Simulation summary

compound  space group  case  theory  remark  result
Sn2Si2CGe3  Cmm2  -  optB88-vdW  doubtful: it includes the strain energy of another functional's geometry  formation enthalpy 0.27 eV/atom
MgCN2  R-3m  -  hybrid DFT (HSE06)  -  calculated max. energy gap near E_F 5.051 eV; calculated ε(lowest unoccupied) − ε(highest occupied) 5.051 eV
tetragonal CuNi4Pt4  I4/mmm  -  AM05  -  DOS within ~0.4 eV of E_F 1.518 states/eV per atom; spin polarisation near the Fermi level -41.86 %; largest on-site spin moment 0.667 Bohr magnetons
rhombohedral Hf3N4Nb  R-3m  (11-20) facet, 4.7 Å thick layer  DFT (PBEsol)  -  surface energy γ 2.91 J/m²
In2Pd3Sb  -  (110) film, film thickness ~12 Å, plane indexed on the ordered lattice, Cd replacing the outermost In atoms  optB88-vdW  -  DOS within ~0.2 eV of E_F 0.345 states/eV per atom
orthorhombic Ge2Pd2Pt  Cmc2_1  (1 0 0) facet, 7.6 Å thick layer  HSEsol  -  calculated band gap 0.00 eV
tetragonal AuCu4Y5  P4/mmm  (1 1 0) facet, 9.8 Å thick layer  DFT (r2SCAN)  -  work function Φ 3.25 eV
hexagonal triiron silicide (Fe3Si)  P6_3/mmc  (0001) facet, 4.1 Å thick layer  vdW-DF-C09  -  magnetization M 1.38 Bohr magnetons per atom
hexagonal La4MnOS6  P6_3mc  -  LAK  not the ground state  largest on-site spin moment 4.394 Bohr magnetons
rhombohedral CrInO2  R-3m  (11-20) facet, 6.0 Å thick layer  DFT (PBEsol)  -  surface energy γ 1.39 J/m²
tetragonal Au3Pd4Sc  I4/mmm  (1 0 0) facet, 10.2 Å thick layer  HISS  -  DOS within ~0.2 eV of E_F 0.204 states/eV per atom
monoclinic As2Ga3P  C2  (1 0 0) facet, 11.8 Å thick layer  DFT (PBEsol)  -  calculated band gap 0.83 eV
orthorhombic ordered Zr0.75Hf0.25O2  Pmm2  -  PBE0@PBE  -  calculated max. energy gap near E_F 6.877 eV; calculated ε(lowest unoccupied) − ε(highest occupied) 6.877 eV
triclinic Ag2Au8Cr  P-1  -  DFT (PBEsol)  not the ground state  volume 16.7 Å3/atom
monoclinic In8Sn3  C2/m  -  HISS  -  DOS within ~0.4 eV of E_F 0.392 states/eV per atom
tetragonal La5P4S  I4/mmm  (1 0 0) facet, 8.4 Å thick layer  SevenNet-0 (machine-learned potential)  -  surface energy γ 1.06 J/m²